* bare anatase TiO2(101), reaction AlCl3 → AlCl2* + Cl* (dissociative adsorption), 1.16 nm² cell: rev-vdW-DF2//r²SCAN+rVV10 (remark: r2SCAN+rVV10 missed its lab check on barriers) transition-state energy above the adsorbed reactants 0.94 eV, transition-state energy relative to the separated reactants -1.48 eV, ΔE‡_rev 0.80 eV
* RuF5(ads) → RuF4(ads) + F(ads) on RuAl(110) with mixed Al/Ru termination: rev-vdW-DF2 (remark: it probably has a faster way to split; further bonds break past the saddle) length of the breaking Ru-F bond in the transition state 2.27 Å, magnitude of the imaginary vibrational wavenumber at the saddle point, slab kept rigid 259 1/cm, total net Bader charge of the adsorbed species in the TS geometry -2.52 e, ΔE_ZPE‡ for the forward reaction -0.04 eV
* amorphous In-Zn-O with In:Zn = 1:1, O atom (bonded to 2 In and 2 Zn; 3.50 Å from the defect) at interstitial H (charge -1; as a hydroxyl; nearest metals In at 2.2 Å, Zn at 2.3 Å, Zn at 2.3 Å, Zn at 2.5 Å and Zn at 2.8 Å): r²SCAN (remark: not checked against measurements; a learned potential made the glass; it may ionize in a larger cell; metals trap two of the electrons, and in HSE06 such forms are almost never as stable as charge +1; without the cell's charged background, about 0.2 eV higher per unit of positive charge; with the core hole its sign may differ) O 1s XPS binding energy shift (initial-state approximation) referenced to the mean of all O sites in the defect-free film 0.04 eV, change in the atom's initial-state O 1s binding energy on introducing the defect 0.06 eV
* second intermediate of the Si(OH)3–OSi(OH)3 cluster (modelling SiO2) during hydrolytic cleavage of its Si–O bond in water, 6 further explicit waters, in pure water, associative path; at this point: adduct: ωB97M-V/SMD//B3LYP-D4 Si(central)–O(leaving) Wiberg index 0.51, q_IAO(central Si) 1.86 e, net atomic charge of the leaving O from IAO population analysis -1.02 e
* amorphous In-Ga-O with In:Ga = 3:1, In atom (bonded to 5 O; 2.07 Å from the defect) at an O vacancy (charge +2; the missing O was bonded to 4 In; nearest metals In at 2.1 Å, In at 2.2 Å, In at 2.4 Å, In at 2.6 Å and In at 3.5 Å): LAK on r²SCAN geometries (remark: such values missed their lab check, which had only other elements; a learned potential made the glass; the structure isn't a minimum in HSE06; the sign means little, as η is near 1) ¹¹⁵In quadrupole coupling C_Q (eQV_zz/h) 315 MHz
* one H atom on free-standing monolayer h-BN with a 21.8° tilt grain boundary of pentagons and heptagons containing B–B bonds, transition state for passage through the defect, whose two faces differ after relaxation, one taken as the upper: HSE06-D3(BJ) on r²SCAN+rVV10 geometries (remark: the gap may be that of the cell's other boundary) theoretical occupied–unoccupied gap at the Brillouin-zone centre (96-atom periodic sheet) 1.56 eV
* diniobium nitride (Nb2N) (P-31m), fluorine at an interstitial site, another low-energy site, F with 6 Nb and 8 N neighbors, 2.18 Å from the nearest ideal Nb lattice position: r²SCAN F LVM energy (lowest of 3 modes, fixed host) 17 meV, ħω_2 of F in the frozen host (ω_1 ≤ ω_2 ≤ ω_3) 17 meV, ħω_max of the three F modes (fixed host) 43 meV
* rutile tin dioxide, indium dopant on a tin site paired with an indium dopant on a tin site, charge 0, spin 1, about Cs symmetry, nucleus: Sn with 6 O at 2.05 to 2.08 Å, 7.4 Å from the atom with the most spin, mean of 2 alike: r²SCAN on HSE06 geometries (remark: the isotropic part lacks core polarization) isotropic ¹¹⁹Sn hyperfine coupling constant A_iso 15.1 MHz, anisotropic ¹¹⁹Sn hyperfine coupling constant b (A∥ = a + 2b) -0.31 MHz
* hydroxylated α-Al2O3 (0001) facet with bridge-bonded OH at a surface concentration of 15.3/nm², O atom (in C4H10AlO3; bonded to 2 O) of the adsorbed product of the step O-AlEt2* + O3 → O-AlEt(CH2CH2-OOOH)* (earlier: AlEt3 monomer binds at O-H and loses Et as C2H6), surface concentration Γ = 0.73 nm⁻²: r²SCAN ΔSCF on r²SCAN+rVV10 geometries (remark: not checked against measurements; the product may have lower forms; less sure, as electrons probably drifted into a level that the hole pulls down) O 1s core-level shift relative to O bonded to 2 O in gas-phase O3 -8.19 eV, final-state (screening) contribution to the O 1s core-level binding-energy shift relative to O bonded to 2 O in gaseous O3 -2.63 eV
* wurtzite GaN (P63mc), Al on Ga's site next to Li on Ga's site, charge 0, spin 1, about C1 symmetry, nucleus: Al with 4 N at 1.84 to 1.92 Å, part of the defect, 3.86 Å from the atom with the most spin: r²SCAN on HSE06 geometries (remark: the isotropic part lacks core polarization) isotropic hyperfine parameter a for ²⁷Al -2.26 MHz, axial part b of the aluminum-27 hyperfine interaction (A∥ = A_iso + 2b) 0.20 MHz
* aluminum antimonide (AlSb) (F-43m), Sb primary knock-on atom (PKA), [-0.08 -1 -0.75] knock-on in a 144-atom cell at 0 K, 4-fold coordinated by Al, launched 33° from the vector to a bonded neighbour, initial line of flight passing 0.7 Å from the Sb atom 4.3 Å ahead: r²SCAN molecular dynamics (remark: not checked against measurements) TDE for any surviving defect 23.7 eV, TDE for Frenkel pair production (PKA or any other atom) 23.7 eV
* beta-gallium(III) oxide (C2/m), zirconium dopant on a gallium site paired with a carbon dopant on an oxygen site, charge -1, on the Ga site with 6 O at 1.94 to 2.08 Å and the O site with 4 Ga at 1.87 to 2.08 Å, atom: C with 3 Ga at 1.86 to 1.98 Å and 1 Zr at 2.10 Å, part of the defect: r²SCAN ground-state q_Bader(C) -1.65 e
* InAl3P4 (P-43m), lead dopant on an aluminum site, alloy with ordered site occupancies: HSE (remark: this method missed its lab check on levels) spectral width of the emission at T = 300 K (h⁺ capture, initial q = 0) 0.30 eV
* Si4O5N2/Si(001) interface, N atom (bonded to 3 Si at 1.71 to 1.93 Å; 4.2 Å from the defect's centre; 4.1 Å into the amorphous Si4O5N2 from the other interface) at a Si dangling bond (backed by two N and one O) with added O (charge -1; 2.7 Å into the amorphous Si4O5N2 from the interface) in a stack: PBEsol ΔSCF on HSE06 geometries (remark: atoms' shifts narrowly missed their lab check; one small model of the interface) N 1s BE shift (reference: mean peak position inside the amorphous Si4O5N2, defect absent) -1.64 eV, N 1s binding energy shift due to initial-state effects, relative to the line averaged over the interior of the amorphous Si4O5N2 before the defect is introduced -1.24 eV, N 1s binding energy shift arising from final-state effects, relative to the average line inside the amorphous Si4O5N2 in the absence of the defect -0.40 eV
* baddeleyite (zirconium dioxide), oxygen vacancy paired with a gallium dopant on a zirconium site, charge -3, on the O site with 3 Zr at 2.05 to 2.16 Å, atom: O with 1 Ga at 1.89 Å and 2 Zr at 2.07 to 2.16 Å, 1.9 Å from the defect: HSE06 ΔSCF on r²SCAN geometries (remark: such values missed their lab check) O 1s BE shift referenced to the same crystallographic site in the pristine host -0.53 eV, O 1s core-level binding energy shift relative to the average over O sites in the perfect crystal -0.78 eV
* Ge(111) with a monolayer of H (one on each outermost Ge atom), etch step (*Ge)SiI3 → *GeI + SiI2(g) (SiI2 leaving), simulation box with 1.25 nm² in-plane area: transition-state theory on RPBE//r²SCAN+rVV10 (remark: r2SCAN+rVV10 missed its lab check on barriers) base-10 logarithm of the rate constant k (s⁻¹) for crossing the activation barrier at 25 °C -7.0, base-10 logarithm of the rate constant k (s⁻¹) for crossing the activation barrier at 250 °C 1.6, base-10 logarithm of the rate constant k (s⁻¹) for crossing the activation barrier at 600 °C 6.2
* antiferrodistortive STO, mercury dopant on a titanium site, charge -1, spin 1/2, about C1 symmetry, nucleus: O with 1 Ti at 1.87 Å, 1 Hg at 2.12 Å and 3 Sr at 2.54 to 3.04 Å, 2.12 Å from the atom with the most spin, mean of 2 alike: HSE (remark: this charge is never the stable one; some of the distortion may be the host's own) ¹⁷O HFC principal value A_ii (lowest in magnitude) -31.9 MHz, oxygen-17 hyperfine interaction tensor eigenvalue with the middle absolute value -32.0 MHz, ¹⁷O principal hyperfine coupling constant (largest in magnitude) -105 MHz, A_iso^core(¹⁷O) 20.7 MHz
* N,Cl-codoped monoclinic ZrO2 (P21/c) with N on 1.56% and Cl on 1.56% of anion sites, Zr32O62NCl supercell, cell shape and volume relaxed to zero stress: GGA-PBEsol (remark: not checked against measurements) average high-frequency dielectric constant ε_∞ 5.41
* HfZrO4 (Pc), Ga on Hf's site next to Ta on Hf's site, polar orthorhombic phase, Hf and Zr in alternate (001) planes, charge +1, spin 1/2, about C1 symmetry, nucleus: Hf with 7 O at 2.03 to 2.37 Å, 2.37 Å from the atom with the most spin: r²SCAN on HSE06 geometries (remark: a lower, rearranged state exists) net spin within the atom's Voronoi cell -0.009 electrons
* Si0.5Ge0.5(100) 2×1 with a single F bonded to each dimer atom, etch step (*GeF)(*Si)2SiF + F(g) → (*Si)2SiF2 + *GeF• (F• breaking the Si-Ge dimer bond, from the Si side), before the step the site Si has bonds of 1.59 (to F), 2.35 and 2.36 (to Si) and 2.47 Å (to Ge), 1.22 nm² slab cell: rev-vdW-DF2//r²SCAN+rVV10 (remark: not checked against measurements; one random arrangement of the alloy) reaction energy ΔE_r from the isolated reactants to the product -4.67 eV
* amorphous Ga-Zn-O with Ga:Zn = 2:1, Ga atom (with a share of the trapped electrons; neighbours O at 1.87, 1.89 and 1.91 Å; nearest metal Ga at 2.42 Å; 1.74 Å from the defect) at an O vacancy holding one H (charge -1; as H on metal; the missing O was bonded to 3 Ga; nearest metals Ga at 1.5 Å, Ga at 1.7 Å, Ga at 2.1 Å, Zn at 3.6 Å and Ga at 3.6 Å): r²SCAN (remark: such values missed their lab check; a learned potential made the glass; metals trap two of the electrons) nuclear quadrupole coupling constant C_Q of ⁷¹Ga -18.0 MHz, quadrupole asymmetry parameter η 0.43
* InGaZnO4:Ge (R3m) at a doping concentration of 4.9×10²⁰ cm⁻³ (4% of Zn replaced), layered Ga/Zn ordering, periodically repeated neutral impurities, r2SCAN lattice of the pure host crystal, spin-orbit coupling not included: r²SCAN (remark: the same calculation in HSE06 missed its lab check) theoretical doping-induced band gap change between the host-like band edges -0.053 eV
* Rh(CH2CHCH2)(CO)2* → Rh(CH2CHCH)(CO)2* + H* on Al-precovered Al/Rh-terminated RhAl(110) (15.8 Al/nm²), slab area 1.01 × 10⁻¹⁴ cm² per cell: r²SCAN+rVV10//rev-vdW-DF2 (remark: the same calculation in rev-vdW-DF2 missed its lab check on clean surfaces' barriers; the surface itself rearranges) forward activation barrier from the adsorbed reactant 1.68 eV, transition-state energy relative to the gas-phase reactant -0.22 eV
* O(2×2)/Ru(0001) surface with hcp-site O at 1/4 ML coverage, S atom (bonded to 2 O, and to 2 Ru of the surface) of intact adsorbed SO2, surface concentration Γ = 0.99 nm⁻²: r²SCAN on r²SCAN+rVV10 geometries Bader atomic charge q(S) in the electronic ground state 1.86 e, Bader charge of S with the core hole (hole charge included) 1.32 e, number of electrons gained by the adsorbate on core-hole formation from Bader analysis, which overestimates the charge transfer 0.96
* zinc-blende GaAs (F-43m), interstitial Ag, in its lowest form at each charge: HSE relaxation volume for q = +1, E_F at the VBM 17.7 Å3, relaxation volume in charge state +1 with the Fermi level at the conduction band minimum 36.5 Å3, biaxial strain coefficient of the formation energy ((001) plane, tensile strain positive) in charge state +1, Fermi energy at the valence-band maximum -92 meV/%, first derivative of the defect formation energy with respect to tensile strain, [110] uniaxial stress, q = +1, Fermi level pinned at the top of the valence band -45 meV/%
* wurtzite CdSe (P63mc) with Br on 1.39% of the Se sites (2.4×10²⁰ cm⁻³), periodic array of neutral dopants, at the undoped r2SCAN+rVV10 lattice, no spin-orbit coupling: r²SCAN (remark: the same calculation in HSE06 missed its lab check) conductivity effective mass along c (pristine host, rigid-band model, same electron density) 0.243 m0, optical effective mass normal to c of the undoped host at the same electron density in the rigid-band approximation 0.270 m0
* the gas-phase ligand exchange HfHF3 + SiH4 → HfH2F2 + SiH3F: ωB97M-V//ωB97X-D3(BJ) (remark: not checked against measurements) ΔH of reaction at 298 K 105.1 kJ mol⁻¹, ΔG of reaction at 100 °C and 1 bar 99.5 kJ mol⁻¹, ΔG of reaction at 200 °C and 1 bar 98.0 kJ mol⁻¹, ΔG of reaction at 300 °C and 1 bar 96.4 kJ mol⁻¹, ΔG of reaction at 400 °C and 1 bar 94.9 kJ mol⁻¹
* single rhodium solute atom on a substitutional site 0.7 Å below the (111) surface of molybdenum: rev-vdW-DF2 h_Rh above the clean-surface top atomic plane -0.94 Å, Δr(Rh) relative to the lattice site 0.21 Å, nearest Rh–Mo separation 2.52 Å, AIM atomic charge q_Rh -0.94 e, max. host atom displacement 0.11 Å
* Ti-doped polar orthorhombic HfO2 (Pca2₁) with Ti on 6.25% of cation sites, +2% biaxial strain relative to the polar phase's (001) plane, lowest-energy orientation for this phase, one Hf30Ti2O64 SQS cell: r²SCAN+rVV10 (remark: not checked against measurements) energy relative to the polar orthorhombic Pca2_1 film -13.0 meV per formula unit
* disilicon dinitride oxide (Si2N2O) (Cmc21), phosphorus dopant on a silicon site paired with a carbon dopant on a nitrogen site, charge +1, spin 1/2, about C1 symmetry, nucleus: O with 2 Si at 1.62 to 1.63 Å, 2.82 Å from the atom with the most spin: HSE isotropic ¹⁷O hyperfine constant A_iso -5.28 MHz, ¹⁷O anisotropic hfi parameter (A∥ − a)/2 -3.58 MHz, eQV_zz/h at the ¹⁷O nucleus -5.32 MHz, η 0.13, net spin within the atom's Voronoi cell 0.020 electrons, site-projected net spin of s character (PAW sphere) 0.001 electrons
* Sr,Nb-codoped polar orthorhombic ZrO2 (Pca2₁) with 6.25% Sr and 12.5% Nb on the cation sites, at zero stress, one Zr26Nb4Sr2O64 SQS realization, spatially uniform switching, roles of polar and spacer layers exchanged: r²SCAN+rVV10 V_TS per cation 34.48 Å3, theoretical VBM–CBM gap (at the transition state) 3.44 eV
* gaseous CaMe2, name: dimethylcalcium: binary-encounter-Bethe (BEB) theory on G0W0 levels//ωB97X-D3(BJ) (remark: not checked against measurements) peak position of the electron-impact ionization cross section 56 eV